DFT results

CH6F6N3Bi in R-3m by rVV10 (remark: without LO-TO splitting) → highest Γ-point phonon frequency 3539 cm⁻¹
TaMoAuAl5 in Pmm2, #25, -0.5% (100) biaxial strain by CHGNet 0.3.0 (machine-learned potential) (remark: doubtful: it relaxed to a cell whose proportions differ from the given one's by over 8%) → E_strain 0.103 meV per atom, average in-plane stress (σ_xx + σ_yy)/2 (tensile > 0) -0.214 GPa
InGa3P2Sb2 in Cmm2, #35, under uniaxial strain of +3% in the [100] direction, other dimensions fixed by r2SCAN+rVV10 → calculated direct band gap 0.173 eV
Ga2S2ClI in Pmm2, #25 by rev-vdW-DF2 → volume 24 Å3/atom
Ag4Co3IrTe8 in R-3m, #166 by PBEsol → density of states N(E) averaged over approximately E_F ± 0.4 eV 0.420 states/eV per atom
AgNi3Cu2 in P-3m1, #164 by PET-OMat-S (machine-learned potential) → volume 12 Å3/atom
Mg5Ni3O8 in R-3m, #166, ferromagnetic alignment by LDA → magnetic moment per atom 0.4 Bohr magnetons per atom
Rh2Pt4In7Sn in Pm by HSE06 → density of states N(E) averaged over approximately E_F ± 0.4 eV 0.393 states/eV per atom
Pd2PtCu5 in Cmmm, #65 by EAM (force field) → bulk modulus B 124 GPa
In5C3As in P6_3mc, #186 by r2SCAN → density of states N(E) averaged over approximately E_F ± 0.4 eV 0.111 states/eV per atom
MnInSi in Pnma by r2SCAN (remark: doubtful) → hole effective mass m_h* harmonically averaged over directions 1.545 m0
Rb2SbSeCl5 in I4mm, #107, strained +3.38% in shear between [110] and [001] by TPSSh → calculated band-gap energy 1.1 eV